DFT results

We ran r2SCAN on olivine-type calcium thiosilicate and found that its incompressibility is 46 GPa.
When the (100) surface plane of TlNiO$_{3}$ (thallium nickelate) (space group No. 62) is calculated with r2SCAN, the vacuum work function is 6.1 eV.
When Au2 Br2 Cl28 Na8 Te5 (space group No. 2) is calculated with HSE06, the calculated band gap E$_{g}$ is 3.2 eV.
We ran r2SCAN on Na7Li (space group P4/nmm) and found that its incompressibility is 8 GPa.
When the mercury zinc telluride HgZn$_{3}$Te$_{4}$ (space group No. 121) is calculated with the study of doping limits (r2SCAN+rVV10, against HSE06's band edges), the VBM-referenced Fermi energy at the hole-doping limit is -0.52 eV and the E$_{CBM}$ − E$_{pin}$ for n-type doping is 0.44 eV.
When the beryllium aluminum vanadium oxide BeAlVO$_{4}$ (space group No. 62) is calculated with HSE06, the calculated smallest direct band-gap energy E$_{g}$,dir is 3.17 eV.
When the strontium calcium lutetium oxide SrCa$_{3}$Lu$_{8}$O$_{16}$ (space group No. 115) is calculated with r2SCAN, the mass density is 7.28 g/cc, the decomposition energy (negative if stable) is 38 meV per atom and the cohesive energy is 6.78 eV/atom.
When the barium lanthanum nickel oxide BaLa$_{2}$NiO$_{5}$ (space group No. 140) is calculated with r2SCAN, the mass density is 6.69 g/cc, the decomposition energy (negative if stable) is 39 meV per atom and the cohesive energy is 6.12 eV/atom.
We ran r2SCAN+rVV10 on the (001) surface plane of potassium gallium selenide KGaSe$_{2}$ (space group No. 15) and found that its surface energy σ is 0.3 J m-2.
When the thallium copper tantalum sulfide TlCu$_{2}$TaS$_{4}$ (space group No. 40) is calculated with HSE06, the calculated band gap E$_{g}$ is 2.8 eV.
We ran r2SCAN on the (104) surface plane of MnFeCo intermetallic (space group No. 11) and found that its surface energy σ is 2.2 J m-2.
We ran r2SCAN on the rubidium hafnium titanium nitride RbHf$_{3}$TiN$_{5}$ (space group No. 156) and found that its mass density is 9.48 g/cc, its cohesive energy is 6.44 eV/atom and its DOS at E$_{F}$ is 0.154 per eV per atom.
When I1 In7 Mo1 Sb15 Sn4 Zn4 (space group No. 1) is calculated with HSE06, the calculated band gap E$_{g}$ is 0.6 eV.
When the (201) surface plane of CsNO$_{3}$ (caesium nitrate) (space group No. 62) is calculated with r2SCAN+rVV10, the surface energy σ is 0.2 J m-2.
We ran PBEsol on Al2 Bi2 Cd1 Sr2 Zr11 (space group No. 139) and found that its net spin moment is 0.0 Bohr magnetons per atom.
When the ytterbium beryllium selenide YbBe$_{11}$Se$_{12}$ (space group No. 157) is calculated with HSE06, the calculated band gap E$_{g}$ is 1.2 eV.